Computed values

Crystal & Symmetry & System & Theory & Result \\
\hline
In5AlP6 & Pmm2, No. 25 & Ge_{In} defect (site 2 of 3), on 1 of 10 sublattice sites & r2SCAN & lattice parameter a 4.113 Å; length of lattice vector b 12.38 Å; unit cell dimension c 5.786 Å; average distance from the dopant site to its 4 nearest neighbors 2.440 Å; ΔV/V (per-atom volumes) -0.770 % \\
Ta4Pt & I4/m, No. 87 & Ni_{Pt} defect, on 1 of 5 sublattice sites & r2SCAN & lattice parameter a 7.128 Å; unit cell dimension c 3.394 Å; average distance from the dopant site to its 14 nearest neighbors 2.989 Å; ΔV/V (per-atom volumes) -0.719 % \\
Ba3SrAs & R-3m, No. 166 & Rb_{Ba} defect, on 1 of 21 sublattice sites & r2SCAN & lattice parameter a 9.295 Å; unit cell dimension c 11.32 Å; average distance from the dopant site to its 2 nearest neighbors 3.505 Å; ΔV/V (per-atom volumes) 0.421 % \\
RbLi2F3 & I4/mmm, No. 139 & - & HSE06 & lattice parameter a 3.875 Å; unit cell dimension c 9.896 Å; calculated density 3.494 g/cm3; mean distance to the closest neighbouring atom 2.080 Å; shortest nearest-neighbor distance 1.899 Å \\
NaO2Cl & C2/c, No. 15 & Se_{Cl} defect, on 1 of 6 sublattice sites & HSE06 & lattice parameter a 6.610 Å; length of lattice vector b 6.596 Å; unit cell dimension c 6.482 Å; average distance from the dopant site to its 2 nearest neighbors 1.676 Å; ΔV/V (per-atom volumes) 0.989 % \\
V5S8 & C2/m, No. 12 & Fe_{V} defect (site 1 of 3), on 1 of 10 sublattice sites & PBEsol & lattice parameter a 11.11 Å; length of lattice vector b 6.499 Å; unit cell dimension c 7.657 Å; average distance from the dopant site to its 6 nearest neighbors 2.280 Å; ΔV/V (per-atom volumes) -2.826 % \\
LaPdAs & P63/mmc, No. 194 & Zn_{As} defect, on 1 of 8 sublattice sites & r2SCAN & lattice parameter a 4.414 Å; unit cell dimension c 7.993 Å; average distance from the dopant site to its 3 nearest neighbors 2.541 Å; ΔV/V (per-atom volumes) 0.221 % \\
La3InO6 & Cmc21 & P substituting for O (site 4 of 4), 1 in 24 & HSE06 & lattice parameter a 9.534 Å; length of lattice vector b 12.04 Å; unit cell dimension c 5.885 Å; mean nearest-neighbor distance dNN of the dopant site 2.522 Å; ΔV/V (per-atom volumes) 3.184 % \\
KTbS2 & R-3m, No. 166 & Sr_{Tb} defect, on 1 of 7 sublattice sites & PBEsol & lattice parameter a 4.037 Å; unit cell dimension c 21.69 Å; average distance from the dopant site to its 6 nearest neighbors 2.919 Å; ΔV/V (per-atom volumes) 1.067 % \\
GeC & P-6m2, No. 187 & - & r2SCAN & lattice parameter a 3.218 Å; unit cell dimension c 10.81 Å; calculated density 5.796 g/cm3; mean distance to the closest neighbouring atom 1.883 Å; shortest nearest-neighbor distance 1.611 Å \\
Co3Pd2 & P-6m2, No. 187 & - & r2SCAN & lattice parameter a 2.644 Å; unit cell dimension c 20.95 Å \\
CaRhIrSn2 & P4/nmm, No. 129 & In_{Sn} defect (5-fold site), x_In = 12.5% & r2SCAN & lattice parameter a 4.483 Å; unit cell dimension c 10.75 Å; average distance from the dopant site to its 5 nearest neighbors 2.645 Å; ΔV/V (per-atom volumes) 0.327 % \\
ScTiP & P4/nmm, No. 129 & - & r2SCAN & lattice parameter a 3.752 Å; unit cell dimension c 7.080 Å \\
CaS2 & Immm, No. 71 & - & HSE06 & lattice parameter a 5.073 Å; length of lattice vector b 5.097 Å; unit cell dimension c 5.460 Å; calculated density 2.451 g/cm3; mean distance to the closest neighbouring atom 2.376 Å; mean nearest-neighbor distance dNN(S) 2.101 Å \\
Zr5NiSb3 & P63/mcm, No. 193 & Co_{Ni} defect, x_Co = 25% & r2SCAN & lattice parameter a 8.614 Å; unit cell dimension c 5.788 Å; average distance from the dopant site to its 8 nearest neighbors 2.658 Å; ΔV/V (per-atom volumes) 0.060 % \\
alpha-P3N5 & C2/c & As substituting for N (site 2 of 3), 1 in 20 & HSE06 & lattice parameter a 8.233 Å; length of lattice vector b 5.841 Å; unit cell dimension c 9.246 Å; average distance from the dopant site to its 3 nearest neighbors 2.218 Å; ΔV/V (per-atom volumes) 2.344 % \\